ordered In0.75Ga0.25As0.5Sb0.25P0.25 [C2, no. 5]
functional: PBEsol
energy of mixing from In3GaAs2Sb2 and In3GaAs2P2 in the Pmm2 structure: 5.811 meV/atom